DFT results

With HSE06 hybrid DFT, we obtain for calcite-type gallium borate (No. 167) a formation energy of -2.23 eV per atom.